Ag2Al2La (I4/mmm) was studied in vdW-DF3-opt2 (remark: without LO-TO splitting), where its maximum zone-center phonon frequency (no LO-TO splitting) equals 344 cm^-1.